Calculated properties

ScZrMnCo3 (R3m) by r2SCAN meta-GGA -> net magnetic moment μ 0.87 Bohr magnetons per atom